{"formula": "the aqueous reaction H2O2 + Al(OH)2(PH2)(H2O) → H2O + Al(OH)2(OPH2)(H2O)", "case": "undissociated molecules at 1 mol/L in pure water, no explicit solvent", "xc": "DLPNO-CCSD(T)/CBS//B3LYP-D4 plus ωB97M-V/SMD solvation", "remark": "checked against only a few measurements", "Gibbs free energy of reaction at 25 °C [kJ/mol]": -419.1}
{"formula": "InP (indium phosphide)", "sg": "F-43m", "case": "periodically ordered alloy containing 1 B_In per 8 In lattice sites, neutral In7BP8 cell of symmetry F-43m, in tension along [111], other stresses relaxed", "xc": "DFT (r2SCAN)", "remark": "the structure may change to another form before the highest stress", "separation of the boron–phosphorus neighbours most extended by the load at 5.3% applied tensile strain [Å]": 2.987, "separation of the boron–phosphorus neighbours most extended by the load at 7.8% applied tensile strain [Å]": 3.279, "separation of the boron–phosphorus neighbours most extended by the load at 10.3% applied tensile strain [Å]": 3.468, "separation of the boron–phosphorus neighbours most extended by the load at 12.8% applied tensile strain [Å]": 3.655, "separation of the boron–phosphorus neighbours most extended by the load at 15.3% applied tensile strain [Å]": 3.818, "separation of the boron–phosphorus neighbours most extended by the load at 17.8% applied tensile strain [Å]": 3.939}
{"formula": "SiO2/4H-SiC(11-20) interface", "case": "Si atom (bonded to 4 C at 1.87 to 1.95 Å; 3.0 Å from the defect's centre; 3.8 Å into the 4H-SiC from the interface) at a Si vacancy (charge -1; spin moment 1 μB; 2.2 Å into the 4H-SiC from the interface) in a stack", "xc": "PBEsol ΔSCF on HSE06 geometries", "remark": "atoms' shifts narrowly missed their lab check; one small model of the interface; the mean of any spin-split line; includes a wider rearrangement of the stack; atoms move off their sites; the frozen core made Si's shifts 12% too large in test molecules", "ΔBE (Si 2p, same atom, with defect minus without) [eV]": -0.28}
{"formula": "CH3O/Ir(111) with 1.9 EtCp nm⁻² preadsorbed", "case": "1.61 nm² cell", "xc": "rev-vdW-DF2", "remark": "this method missed its lab check on clean surfaces", "ΔE_f (vs. CH4(g), H2O(g), H2(g)) [eV]": 1.12}
{"formula": "third transition state in the aqueous cleavage of the Si-O bond of Si(OH)3-OB(OH)2 (a cluster model of borosilicate glass) by HF2⁻ with NH4⁺", "case": "3 further explicit waters, etchant at 1 mol/L, its parts already together, associative path; at this point: Si-O breaks", "xc": "B3LYP-D4/C-PCM", "length of the Si–O bond to the leaving group [Å]": 2.235, "imaginary-mode frequency ν_i (magnitude) [cm⁻¹]": 116}
{"formula": "a-Si3N4 with 4.3 NH2/nm² and 4.3 NH/nm²", "case": "etch step (*N)Si(OH)3 + H2O(g) → *NH + Si(OH)4(g) (H2O breaking the last Si-N back bond, with a neighbouring group of the surface as the proton's relay; once the site has reacted with 2 H2O), at the Si that starts bonded to O at 1.63, O at 1.64, O at 1.64 and N at 1.71 Å, whose 1.71 Å bond breaks, 1.16 nm² cell", "xc": "transition-state theory on rev-vdW-DF2//r2SCAN+rVV10", "remark": "r2SCAN+rVV10 missed its lab check on barriers; a lower path may exist; its edge-sharing tetrahedra may be unusually reactive; one patch of a glass that a learned potential made; one site of one small amorphous model; the surface is metastable, as it has a lower form", "log10 of the rate of passage through the TS in s⁻¹ per free site from the gas-phase reactant at 1 Torr and 25 °C": -48.4, "log10 of the rate of passage through the TS in s⁻¹ per free site from the gas-phase reactant at 1 Torr and 250 °C": -26.8, "log10 of the rate of passage through the TS in s⁻¹ per free site from the gas-phase reactant at 1 Torr and 600 °C": -15.0, "log base 10 of the per-second reaction rate constant of the adsorbed species at 25 °C": -46.6, "log base 10 of the per-second reaction rate constant of the adsorbed species at 250 °C": -21.2, "log base 10 of the per-second reaction rate constant of the adsorbed species at 600 °C": -7.6}
{"formula": "w-aluminum nitride", "case": "H_i–Hf_Al center, charge +1, spin 1/2, about Cs symmetry, nucleus: Hf with 5 N at 2.03 to 2.92 Å and 1 H at 2.08 Å, part of the defect, 2.08 Å from the atom with the most spin", "xc": "hybrid DFT (HSE06)", "remark": "this charge is never the stable one; the isotropic part lacks core polarization", "isotropic hyperfine coupling constant of ¹⁷⁷Hf [MHz]": -21.8, "dipolar ¹⁷⁷Hf hyperfine coupling constant T (A∥ = a_iso + 2T) [MHz]": 11.6}
{"formula": "the reaction Al(N(CH3)2)2Cl* → Al(N(CH3)2)Cl* + N(CH3)2* on Al/Cu-terminated θ-CuAl2(101)", "xc": "RPBE//rev-vdW-DF2", "remark": "this method puts whole depositions too far uphill", "reaction energy with each species adsorbed separately [eV]": -0.05}
{"formula": "Mn at the coincidence interface of Ir(111) with Ti(0001)", "case": "one solute atom per 1.02 nm², matched at 16:13 surface cells, rotated by 13.9°, Ti strained by 2.7% and 2.7%", "xc": "DFT (r2SCAN)", "remark": "this method missed its lab check; an idealized interface, with no sites tried inside the Ti; the interface's composition is only metastable; a lower structure may exist; the conductor would break within itself first", "Rice-Wang change in cleavage work per impurity atom (negative when embrittling), impurity left on the Ir side of the cleaved interface [eV]": -0.25, "change in work of separation per unit area (solute on the Ir fracture surface) [J/m²]": -0.04}
{"formula": "cubic indium oxide", "case": "Cr_In defect, C2-symmetric In site, neutral, 3 unpaired electrons, 1e20 defects/cm³", "xc": "HSE06 (partly with r2SCAN force constants) + T-matrix and Boltzmann transport", "remark": "the same calculation in r2SCAN missed its lab check; leaves out scattering by the defect's spin or reorientation", "average phonon-defect scattering rate at 0.5 THz [ns⁻¹]": 0.0076, "average phonon-defect scattering rate at 1 THz [ns⁻¹]": 0.12, "average phonon-defect scattering rate at 1.5 THz [ns⁻¹]": 0.61, "average phonon-defect scattering rate at 2 THz [ns⁻¹]": 2.0, "average phonon-defect scattering rate at 3 THz [ns⁻¹]": 15, "average phonon-defect scattering rate at 4 THz [ns⁻¹]": 37}
{"formula": "reconstructed amorphous SiO2 with F", "case": "one impact of a neutral 50 eV Ar atom, incident along the normal, aimed at a point 0.1 Å from the highest Si atom, on a line that passes 0.89 Å from F 0.8 Å above the top and 0.10 Å from Si 0.4 Å below the top, slab at 0 K, depths below the host's highest atom, negative above it", "xc": "r2SCAN molecular dynamics", "remark": "one trajectory, not a mean; a learned potential made the glass", "distance of the incident particle from the nearest target atom 0.8 fs into the simulation [Å]": 3.25, "distance of the incident particle from the nearest target atom 5 fs into the simulation [Å]": 2.63, "distance of the incident particle from the nearest target atom 9.2 fs into the simulation [Å]": 2.04, "distance of the incident particle from the nearest target atom 13.6 fs into the simulation [Å]": 1.57, "distance of the incident particle from the nearest target atom 18.7 fs into the simulation [Å]": 1.63, "distance of the incident particle from the nearest target atom 24.7 fs into the simulation [Å]": 1.54}
{"formula": "amorphous mixed oxide of indium, gallium and zinc in the atomic proportions 5:1:3", "case": "Zn atom (neighbours O at 1.95, 1.95, 1.97 and 2.09 Å; nearest metal In at 2.85 Å; 2.23 Å from the defect) at an O vacancy (charge +2; the missing O was bonded to 2 In and 2 Zn; nearest metals In at 2.1 Å, Zn at 2.2 Å, In at 2.6 Å, Zn at 2.8 Å and In at 3.4 Å)", "xc": "LAK ΔSCF on r2SCAN geometries", "remark": "not checked against measurements; a learned potential made the glass; without the cell's charged background, about 0.2 eV higher per unit of positive charge", "XPS chemical shift ΔE_b of the Zn 2p level relative to its mean in the defect-free film [eV]": 0.55}
{"formula": "SrF2 surface with (111) orientation", "case": "reaction Sr(CH3COO)* + F* → Sr vacancy + SrF(CH3COO)(g) at a top Sr atom (originally bonded to 7 F), 1.29 nm² cell", "xc": "ωB97M-V//r2SCAN+rVV10", "remark": "not checked against measurements", "energy to desorb the etch product [eV]": 6.29}
{"formula": "first TS in the Si-Ge bond-breaking reaction of HF2⁻(aq) with the SiGe model cluster Si(GeH3)(OH)2-GeH3", "case": "1 further explicit water, etchant at 1 mol/L, associative path; at this point: Si-F forms", "xc": "ωB97M-V/SMD//B3LYP-D4", "WBI(Si–Ge_leaving)": 0.90, "intrinsic atomic orbital partial charge on the central silicon atom [e]": 1.19, "IAO charge q(Ge) of the leaving atom [e]": 0.14, "Wiberg bond index of the forming Si–F bond": 0.17}
{"formula": "hydroxylated anatase TiO2(001) with 4.7 terminal OH/nm²", "case": "reaction O-H* + TiCp(NMe2)3 → O-Ti(NMe2)3* + CpH (first ligand exchange), 1.28 nm² cell", "xc": "HSE06-D3(BJ)//r2SCAN+rVV10", "remark": "not checked against measurements; charge probably enters the slab's conduction band, so it's sensitive to the k-mesh and method", "adsorption energy of the reactant before it reacts (negative values mean binding) [eV]": -0.84}
{"formula": "reaction MoH(NH3)Cp2* → Mo(NH3)Cp2* + H* on Mo/N-terminated β-Mo2N(001)", "xc": "rev-vdW-DF2", "remark": "this method puts whole depositions too far uphill; an adsorbate's ring lies on the surface, and has nearly left its metal", "reaction energy with each species adsorbed separately [eV]": -0.02}